First-principles data

tetragonal AgGa6Sn (P4/mmm); GAM; formation energy from the elements: -0.15 eV/atom
Zn4SSe3 (Pmm2); r2SCAN; hole eff. mass (directional harmonic avg.): 0.344 m_e; arithmetic mean of the Voigt and Reuss shear moduli: 31.41 GPa; VRH Young's modulus: 81.70 GPa; Poisson's ratio (Voigt–Reuss–Hill average): 0.300; longitudinal wave speed cL in a polycrystal: 4.680 km/s
tetragonal AlCu2Ga5Ir2Ni2 (I4mm), at 8 GPa; r2SCAN; theoretical bandgap energy: 0.00 eV
SrMg2Au2Sn2 (R-3m); PBEsol; formation energy from the elements: -0.55 eV/atom
Ir2Rh4Al3Ga3 (Pmmm), +0.8% uniaxial strain along [100]; HSE12; energy relative to the unstrained structure: 0.799 meV/atom; stress along the uniaxial loading direction (positive for tension): 2.328 GPa
Hf2CN (I41/amd); r2SCAN-L; volume: 12.0 A^3/atom
hexagonal Ag15Pt (P-6m2); EAM (force field); elastic stiffness c44: 23.60 GPa; Poisson's ratio (Voigt–Reuss–Hill average): 0.355; longitudinal wave speed cL in a polycrystal: 3.595 km/s; transverse elastic wave velocity in the polycrystal: 1.704 km/s; Debye temperature from elastic wave velocities: 222.2 K
monoclinic AsSc4SnTe2 (P2/m); PBEsol; volume: 23.4 A^3/atom